Task: estimate the r²SCAN+rVV10 result for a surface Rh atom (bonded to 9 Rh, and to O of the adsorbate; 0.1 Å above the adsorbate-free surface's top heavy atom; one of 6 alike) beside reacted O3 (split into O (on Rh) and O2 (on Rh)) on bare (111)-oriented rhodium surface (coverage 1.01 per nm²) (remark: other products may be lower).
Answer: minimum Rh–Rh bond length 2.62 Å, d_max(Rh–Rh) 2.73 Å and Rh–O bond length to the adsorbate 2.08 Å